Al2As2BSb (space group Imm2, no. 44), (100) surface, 7.8 Å film
functional: GGA-PBEsol
E_surf: 0.81 J/m²

Fe3Co (space group Cmmm), (010) surface, 5.9 Å film
functional: EAM (force field)
E_surf: 1.61 J/m²

α-CsCl (space group Pm-3m), (110) surface, 14.1 Å film
functional: SCAN
remark: doubtful: it includes the strain energy of another functional's geometry
E_surf: 0.20 J/m²

wurtzite gallium(III) arsenide, (10-10) surface, 10.3 Å film
functional: GGA-PBEsol
E_surf: 0.61 J/m²
experimental value: GaAs (F-43m): surface energy 0.87 J/m² ((110) face, fracture energy, fracture experiments)

ZnTlGaO4 (space group R3m), (11-20) surface, 5.1 Å film
functional: SevenNet-0+D3(BJ) (machine-learned potential)
E_surf: 1.04 J/m²

CdHgTe2 (space group P3m1), (11-20) surface, 9.1 Å film
functional: PET-OMAD-S (machine-learned potential)
E_surf: 0.18 J/m²

In4AlP5 (space group R3m), (11-20) surface, 8.3 Å film
functional: PET-OMat-S (machine-learned potential)
E_surf: 0.59 J/m²

AgSe (space group F-43m, no. 216), (110) surface, 8.3 Å film
functional: PET-MAD-S 1.6 (machine-learned potential)
E_surf: 0.34 J/m²